Simulation summary

| Formula | System | Method | Remark | Lower limit of log10 of the uptake rate on oxidized Ru over that on SiO$_2$ at 250 °C | Lower limit of log10 of the uptake rate on oxidized Ru over that on SiO$_2$ at 400 °C | Lower limit of log10 of the uptake rate on oxidized Ru over that on SiO$_2$ at 550 °C | Upper limit of the base-10 logarithm of the uptake rate on oxidised ruthenium relative to SiO$_2$ at 250 °C | Upper limit of the base-10 logarithm of the uptake rate on oxidised ruthenium relative to SiO$_2$ at 400 °C | Upper limit of the base-10 logarithm of the uptake rate on oxidised ruthenium relative to SiO$_2$ at 550 °C |
|---|---|---|---|---|---|---|---|---|---|
| disordered RuO2 layer on Ru(0001), with 3.8 OH per nm² (a model of ruthenium's native oxide) versus amorphous SiO2 with 4.1 OH per nm² | initial uptake of WF6 with no inhibitor, precursor partial pressure 10 Pa | transition-state theory on r²SCAN+rVV10 (no better than guessing on published processes) | this method missed its lab check on sticking probabilities; first steps on ideal surfaces, not a film's selectivity; one patch of a glass that a learned potential made; the limits are for a further step that takes 1 s or no time; the slab has a lower form; this approach missed its lab check on selectivity; uptake on oxidised Ru may be too low | 3.3 | 1.8 | 1.7 | 4.8 | 4.5 | 4.0 |